Calculated properties

A neutral H interstitial (H<sub>i</sub>) in cubic spinel CdIn<sub>2</sub>O<sub>4</sub> (28-site supercell, all Δμ = 0 relative to the elemental phases) was studied in PW91 (remark: doubtful: it includes the strain energy of another functional's geometry), where its defect formation energy equals 0.49 eV.
Within HSE06@PBE, the (1 1 0) facet of zinc-blende InP (F-43m, #216) (10.4 Å thick film) is found to have an electron affinity of 3.94 eV. In experiments on it, the electron affinity is 4.38 eV (single crystal, (110) face, photoelectric threshold minus gap).